First-principles data

## C10H5ClO3 (space group P-1), 4 GPa
optB88-vdW results
remark: doubtful
hole effective mass m_h* harmonically averaged over directions: 7.057 m_0

## ZnN6 (space group C2), 6 GPa
vdW-DF2 results
remark: doubtful
hole effective mass m_h* harmonically averaged over directions: 1.500 m_0

## Pb5S2SeTe2 (space group I4mm)
mTASK results
hole effective mass m_h* harmonically averaged over directions: 0.215 m_0
median ħω of optical transitions: 3.680 eV

## BaSrMgS2I2 (space group Cmcm)
MVS results
hole effective mass m_h* harmonically averaged over directions: 0.815 m_0

## anatase hafnium dioxide
DFT (PBEsol) results
remark: doubtful
hole effective mass m_h* harmonically averaged over directions: 1.061 m_0

## GaSF (space group P3m1), 2 GPa
AK13 results
hole effective mass m_h* harmonically averaged over directions: 2.202 m_0

## LiNGeO (space group R-3)
vdW-DF-C09 results
hole effective mass m_h* harmonically averaged over directions: 1.365 m_0

## MgBe3Se4 (space group P-43m)
mBEEF results
hole effective mass m_h* harmonically averaged over directions: 0.480 m_0